interstitial H near the interface of amorphous Al2O3 on amorphous SiO2, 4.3 Å into the amorphous SiO2 from interface 2, bonded to 1 O at charge +1, bonded to 1 Si at charge -1
functional: TASK
remark: one site in one model; shallow levels aren't counted; its depth differs with its charge
stable charge with the Fermi level at the VBM of amorphous Al2O3: 1 e
stable charge with the Fermi level at the CBM of amorphous Al2O3: -1 e